Sr2Ag2In, (101) film, about 9 Å thick (on the ordered crystal's own axes), with Ba for the outermost Sr by r2SCAN meta-GGA -> calculated band-gap energy 0.00 eV
Al5Ru6P (space group Immm, #71) by HSE12s -> calculated band-gap energy 0.00 eV
Al2InTi3(110) surface (space group P4/mmm, #123), slab thickness = 8.1 Å by r²SCAN+SOC -> calculated band-gap energy 0.00 eV
VLaOSe2(010) surface (space group C2/m, #12), slab thickness = 3.9 Å by r2SCAN meta-GGA -> calculated band-gap energy 0.00 eV
SnNiCoZr (space group F-43m, #216) by HSE06 hybrid DFT -> calculated band-gap energy 0.00 eV
SrH4N2 (space group I41/amd), (001) surface, 8.2 Å film by optPBE-vdW -> calculated band-gap energy 1.91 eV
PbTe2 (space group Pnnm), (001) surface, 4.7 Å film by HISS+SOC -> calculated band-gap energy 0.93 eV
PtNi6Zn2 (space group C2/m) by HISS -> calculated band-gap energy 0.00 eV
VNbHf2N4(010) surface (space group Cm, #8), slab thickness = 6.2 Å by rMS-RPBEl -> calculated band-gap energy 0.00 eV
PrLiIn5 (space group P4/mmm) by HSE06 hybrid DFT -> calculated band-gap energy 0.00 eV
Al6Co5Fe (space group Cmmm, #65) by HISS -> calculated band-gap energy 0.00 eV
Rh5V4 (space group I4/mmm, #139) by r²SCAN+D3(BJ) -> calculated band-gap energy 0.00 eV
Ba5Se2S2Te (space group Immm, #71) by HSE06 hybrid DFT -> calculated band-gap energy 2.63 eV
Cd2Ag3Au4 (space group C2/m, #12) by HSE06 hybrid DFT -> calculated band-gap energy 0.00 eV
Al2BaTe4(100) surface (space group P4/nbm, #125), slab thickness = 8.4 Å by HSE06 hybrid DFT -> calculated band-gap energy 2.94 eV
PbCd2GeP4 (space group I-4, #82) by DFT (PBEsol) -> calculated band-gap energy 0.16 eV